Simulation summary

| Crystal | System | Functional | Remark | Reaction barrier measured from the adsorbed reactant [eV] |
|---|---|---|---|---|
| elementary step SiHF* + * → SiH* + F* on Ir(100) | - | rev-vdW-DF2 | this method missed its lab check | 1.38 |
| N2O* dissociation to NO* + N* on O/Rh(111) with 9.9 O atoms/nm² | 1.01 nm² cell | RPBE//rev-vdW-DF2 | the barrier may be far too high, as the path may not begin at the reactant's lowest pose; the layer rearranges into a higher form than its reference, and a lower one may exist; the search may have missed a lower arrangement of the layer; the saddle is mainly another motion than the bond's breaking; the reactant is unbound in this method, so this means little | 1.83 |